Calculated properties

crystal; space group; case; method; cleaving energy [J m-2]
Ga2SeS; P3m1, trigonal; freestanding sheet, 2L; PBE+D3(BJ); 0.30
WMoO4; Cm, monoclinic; freestanding sheet, 1-layer; PBE+D3(BJ); 0.45